Simulation summary

Task: estimate the transition-state theory on r²SCAN+rVV10 result for tetrakis(dimethylamido)molybdenum adsorbed on a full inhibitor layer of bis(dimethylamino)dimethylsilane (bound by SiMe2(NMe2)2 + H* → SiC4H12N* + C2H7N; 1.8 per nm²), less one molecule per cell, on amorphous Al2O3 with 7.2×10¹⁴ OH/cm² (lateral cell area: 1.11 nm²) (remark: not checked against measurements; its electronic state is in doubt; one patch of a glass that a learned potential made; the slab has a lower form; with estimated vibrations).
Answer: Arrhenius activation energy of molecular desorption (250 °C) 1.43 eV, log10 of the prefactor of molecular desorption in s⁻¹ (250 °C) 23.1, log10 of the rate constant of molecular desorption in s⁻¹ (150 °C) 6.1, log10 of the rate constant of molecular desorption in s⁻¹ (250 °C) 9.3 and log10 of the rate constant of molecular desorption in s⁻¹ (350 °C) 11.5